{"formula": "PdPt2Ni", "sg": "Pmmm", "xc": "PBEsol", "calculated band gap [eV]": 0.00}
{"formula": "TiTa3NbC5", "sg": "R3m", "xc": "WC", "calculated band gap [eV]": 0.00}
{"formula": "trigonal CdMg₃S₃Te", "sg": "P3m1", "case": "-1% biaxial strain in the (0001) plane", "xc": "HSE06@PBE", "calculated band gap [eV]": 1.67}
{"formula": "cubic SrTiO₃", "case": "+1.5% biaxial strain in the (111) plane", "xc": "PBE", "calculated band gap [eV]": 1.80, "lab value": "unstrained SrTiO3 (Pm-3m): band gap = 3.2 eV (bulk)"}
{"formula": "orthorhombic GeSiO₄", "sg": "Pmn2₁", "case": "+1.5% shear strain between [001] and [100]", "xc": "PBE+D3", "calculated band gap [eV]": 2.79}
{"formula": "trigonal K₂GeF₆", "sg": "P3̄m1", "case": "+1% uniaxial strain along [0001], other dimensions held", "xc": "HSE06@PBE", "calculated band gap [eV]": 8.44}
{"formula": "trigonal Mg₂AsCl", "sg": "P3m1", "case": "-2.4% biaxial strain in the (0001) plane", "xc": "HSE06@PBE", "calculated band gap [eV]": 1.79}
{"formula": "BaPbZr2O6", "sg": "Pmm2", "case": "+3% biaxial strain in the (001) plane", "xc": "r2SCAN", "calculated band gap [eV]": 3.60}